Simulation summary

ordered Zn0.5Hg0.5S (space group P-4m2, No. 115), -0.75% uniaxial strain along [100] by GGA-PBEsol → average volume per atom 22.0 Å^3/atom
ordered Sn0.5Ge0.5S2, ultrathin sheet by GGA-PBEsol → ΔE_f -0.35 eV atom⁻¹
AlFeBi2O6 (space group C2/m, No. 12), at 4 GPa by PET-OMat-S (machine-learned potential) → average volume per atom 11.2 Å^3/atom
Ga2GeSiO7 (space group Cm, No. 8), on the lattice of In2GeSiO7 by GGA-PBE → conduction-band effective mass 0.24 m_e
InGaAl2P4 (space group Pm) by PBE+D4 (remark: doubtful: the cell isn't fully relaxed) → average volume per atom 21.5 Å^3/atom
ordered Cd0.5Zn0.5S (space group P63mc, No. 186), +2% biaxial strain in the (10-10) plane, other dimensions held by GGA-PBEsol (remark: doubtful) → static k value 10.2
ZrHfCN (space group P3m1, No. 156), -1.2% uniaxial strain along [1-100] by r²SCAN → lattice parameter along the a axis 3.180 Å, unit-cell parameter c 5.537 Å, density ρ 10.05 g/cm^3, ⟨d_NN⟩ 2.278 Å, shortest C–X distance (X in the first shell) 2.271 Å, longest C bond length in the first coordination shell 2.303 Å
ordered AlAs0.25P0.75 (space group P-43m, No. 215) by GGA-PBEsol → ΔE_f -0.52 eV atom⁻¹